DFT (PBEsol) gives a neutral Al-site vacancy (next to 6 Al and 8 Sc) in Al3IrSc4 (Pmmm, No. 47) (32 atoms per supercell, pure elements as reference) a formation energy of 1.85 eV.
hybrid DFT (HSE06) gives the Co3FeSc4(100) surface (I4/mmm, No. 139) (t_film = 4.3 Å) a computed band gap of 0.00 eV.
DFT (r2SCAN) predicts that the Cd2HgSeTe2(010) surface (Cm, No. 8) (t_film = 9.0 Å) has an ionization energy of 5.52 eV.
hybrid DFT (HSE06) predicts that a Sb atom occupying an Ir lattice site in IrNb (P4/mmm, No. 123) (on 1 of 16 sublattice sites) (remark: doubtful: it includes the strain energy of another functional's geometry) has a substitution energy of 0.26 eV.
DFT (LDA) gives neutral interstitial Sc in AlIn2Sc5 (I4/mmm, No. 139) (32 atoms per supercell, pure elements as reference) (remark: doubtful: it includes the strain energy of another functional's geometry) a formation energy of 0.95 eV.
DFT (r2SCAN) predicts that a neutral Sb-site vacancy (site 1 of 4) in ordered GaAs0.5Sb0.5 (P1, No. 1) (48 atoms per supercell, pure elements as reference) (remark: doubtful) has a formation energy of 2.85 eV.
HSE06+D3(BJ) predicts that Nb substituting for Hf in HfS3 (P21/m) (1 in 12) has a computed widest gap near the Fermi level of 1.436 eV and a computed gap between filled and empty levels of 0.000 eV. Experimentally, undoped HfS3 (ZrSe3 type, P21/m) has an optical gap of 2.8 eV (optical absorption).
DFT (LDA) gives a Nb atom occupying a vanadium lattice site in F6HfV (Fm-3m, No. 225) (on 1 of 4 sublattice sites) a largest spin moment on one atom of 2.519 μB.
HSEsol gives the (100) surface of Mg2AgAlSe4 (I-42m) (14.9 Å film) a computed band gap of 1.91 eV.
DFT (LDA) gives antarcticite (CaCl2H12O6) a computed widest gap near the Fermi level of 5.354 eV and a computed gap between filled and empty levels of 5.354 eV.
DFT (r2SCAN) predicts that a Nb atom occupying a Cu lattice site in rhombohedral perovskite CuLaO3 (on 1 of 8 sublattice sites) (remark: doubtful: two programs disagree under PBEsol) has a substitution energy of -7.67 eV.
hybrid DFT (HSE06) gives the Co3Ni8(100) surface (C2/m, No. 12) (t_film = 7.5 Å) (remark: doubtful) a work function of 4.03 eV.